Computed values

rhombohedral LiPbBr₃ (R3̄, rhombohedral); r2SCAN+rVV10; magnetic moment 0.00 μB per atom
tetragonal Ag₂BaSiS₄ (I4̄2m, tetragonal); r²SCAN; magnetic moment 0.00 μB per atom